1. Ga$_{2}$AlB$_{2}$N$_{5}$ in Imm2: DFT-r2SCAN longest Ga–neighbour distance in the first coordination sphere 1.934 Å
2. Y$_{3}$GaSe$_{4}$S$_{2}$ in P1, +1.2% equibiaxial strain in (001): DFT-r2SCAN longest Ga–neighbour distance in the first coordination sphere 2.439 Å, ε$_{zz}$ (z normal to the (001) plane) -1.037 %
3. Al$_{4}$GaNP$_{4}$ in Imm2, -2% [001] uniaxial strain: DFT-r2SCAN longest Ga–neighbour distance in the first coordination sphere 2.349 Å, ⟨ε$_{⊥}$⟩ 0.672 %
4. Sr$_{4}$GaSi$_{3}$ in Pmm2, -1% [001] uniaxial strain: DFT-r2SCAN longest Ga–neighbour distance in the first coordination sphere 2.550 Å, ⟨ε$_{⊥}$⟩ 0.194 %
5. YGaI$_{2}$Cl$_{2}$ in P$\bar{1}$, -2% equibiaxial strain in (001): r2SCAN+rVV10 longest Ga–neighbour distance in the first coordination sphere 3.242 Å, ε$_{zz}$ (z normal to the (001) plane) 1.756 %
6. Ga$_{4}$PAsSb$_{2}$ in Amm2, at a pressure of 0.5 GPa: DFT-HSE06 longest Ga–neighbour distance in the first coordination sphere 2.616 Å, relative volume change -0.888 %
7. Fe$_{3}$GaN in Cmcm, +0.5% equibiaxial strain in (001): DFT-r2SCAN longest Ga–neighbour distance in the first coordination sphere 2.828 Å, ε$_{zz}$ (z normal to the (001) plane) -0.237 %
8. BaRu2Ga5 in Immm, +1% biaxial strain in the (001) plane: DFT-r2SCAN longest Ga–neighbour distance in the first coordination sphere 3.271 Å
9. Au$_{2}$GaSn$_{2}$ in Cmc2$_{1}$, -2.4% [010] uniaxial strain: DFT-r2SCAN longest Ga–neighbour distance in the first coordination sphere 2.768 Å, ⟨ε$_{⊥}$⟩ 0.952 %
10. GaCl$_{3}$ in P$\bar{1}$: r2SCAN+D3(BJ) longest Ga–neighbour distance in the first coordination sphere 2.302 Å
11. Cu$_{12}$Ga$_{3}$Ge in Fmm2, +1% equibiaxial strain in (100): DFT-r2SCAN longest Ga–neighbour distance in the first coordination sphere 2.657 Å, ε$_{zz}$ (z normal to the (100) plane) -0.697 %
12. ZnGaNO in Pca2$_{1}$, -1.5% [100] uniaxial strain: DFT-r2SCAN longest Ga–neighbour distance in the first coordination sphere 1.931 Å, ⟨ε$_{⊥}$⟩ 0.450 %